Computed values

We ran GGA-PBEsol on Mg3SeTe2 [I-4m2, #119] (remark: without LO-TO splitting) and found that its highest zone-center phonon frequency is 294 cm-1.